| formula | system | method | remark | core-level Zn 2p3/2 binding-energy shift (relative to the substrate's own line) [eV] | initial-state part of the Zn 2p3/2 shift (relative to the substrate's own line) [eV] | final-state (screening) part of the Zn 2p3/2 shift (relative to the substrate's own line) [eV] |
|---|---|---|---|---|---|---|
| bare wurtzite ZnO(10-10) | surface Zn atom (bonded to 3 O, and to Br of the adsorbate; level with the adsorbate-free surface's top heavy atom; Zn-O 1.89 to 1.99 Å, Zn-adsorbate Br 2.59 Å) beside reacted HBr (split into Br (on Zn) and H (on O)), coverage 0.75 per nm² | r2SCAN ΔSCF on r2SCAN+rVV10 geometries | its lab check passed, but had no case like this; other products may be lower | 0.33 | 0.24 | 0.09 |